{"formula": "tetragonal Be4MgO5", "sg": "I-4", "xc": "DFT (r2SCAN)", "K0 [GPa]": 199}
{"formula": "α-Ti", "sg": "P63/mmc", "xc": "DFT (PBE)", "K0 [GPa]": 112, "measured": "bulk modulus 107.3 GPa (α (hcp), 298 K, derived from measured elastic constants)"}
{"formula": "rhombohedral MnNiO2", "sg": "R-3m", "xc": "r²SCAN+U", "K0 [GPa]": 185}
{"formula": "LaAu", "sg": "Pnma", "xc": "DFT (r2SCAN)", "K0 [GPa]": 72}
{"formula": "tetragonal Bi2TbO4Br", "sg": "P4/mmm", "xc": "DFT (PBE)", "K0 [GPa]": 65}
{"formula": "hexagonal In3Au2IrLu3", "sg": "P-62m", "case": "no spin", "xc": "DFT (r2SCAN)", "K0 [GPa]": 107}
{"formula": "ScRhAs", "sg": "Pnma", "xc": "DFT (r2SCAN)", "K0 [GPa]": 155}
{"formula": "orthorhombic Cu2RbI3", "sg": "Cmcm", "xc": "DFT (r2SCAN)", "K0 [GPa]": 14}